Computed values

CdNSbSi in P3m1, external pressure of 1 GPa by LDA -> calculated E_gap 0.00 eV
hafnium zirconium titanium silicide (HfZr2TiSi4) in Pmm2, external pressure of 9 GPa by WC -> calculated E_gap 0.00 eV
CO3Pb in R3m by r²SCAN -> calculated E_gap 3.91 eV; vs experimental value: CO3Pb (Pnma): band gap = 4.4 eV
O6Si2Zr in C2 by GW (G₀W₀@PBE) -> calculated E_gap 7.54 eV
LiNbO3-type O3SnZn in R3c by HSE06@PBE -> calculated E_gap 3.04 eV; vs experimental value: band gap = 3.4 eV
Zn6SeTe5 in P3m1 by optB88-vdW -> calculated E_gap 0.66 eV
S5Se5Ta2W3 in Cm by PBE+D3(BJ) -> calculated E_gap 0.00 eV
zirconium nitride (ZrN) in P-6m2 by SCAN -> calculated E_gap 0.00 eV; vs experimental value: ZrN (phase not stated): band gap = 0 eV (metallic, no gap)
lithium bismuth oxide (LiBiO3) in R-3c by HSE06@PBE -> calculated E_gap 1.50 eV; vs experimental value: LiBiO3 (Pccn): band gap = 1.63 eV
titanium tungsten oxide (TiWO5) in Pmn2_1, under biaxial strain of -1% in the (001) plane by r²SCAN -> calculated E_gap 1.33 eV
barium magnesium antimonide (BaMg2Sb2) in P-3m1 by HSE06 -> calculated E_gap 1.41 eV
BiSbTe3, two-dimensional structure by rSCAN -> calculated E_gap 1.04 eV